Simulation summary

1. ZrPtSi (Pnma): r2SCAN worst-axis resistivity scaling figure of merit ρ0 × λ 174 ×10⁻¹⁶ Ω m²